According to r²SCAN+rVV10, a gain peak (mostly the antisymmetric deformation of CH3 bonded to C) in the infrared difference spectrum (after less before, reacting groups only, field normal to the surface, 20 cm-1 line width) of the step O-HfCl3* + tBuOH → O-HfCl2(OtBu)* + HCl (earlier: HfCl4 binds at O-H and loses Cl as HCl) on α-cristobalite SiO2(101) slab bearing 4.9 single silanols (≡Si-OH) per square nanometer of surface (cell area 1.6 nm²) (remark: such values missed their lab check in r2SCAN+rVV10; the product may have lower forms) has a harmonic vibrational wavenumber ν̃ of 1500 cm-1.